formula  case  method  remark  quadrupole coupling C_Q of ⁶⁷Zn [MHz]
reduced-density amorphous InGaZnO4 (ρ = 4.75 g cm⁻³)  Zn atom (bonded to 4 O; 3.72 Å from the defect) at interstitial H (charge -1; as H on metal; nearest metals In at 1.9 Å, In at 1.9 Å, Ga at 3.2 Å, Ga at 3.2 Å and Zn at 3.3 Å)  HSE06 on r²SCAN geometries  such values missed their lab check; a learned potential made the glass; usually not the lowest form at this charge; includes a lasting rearrangement of the glass  -28.0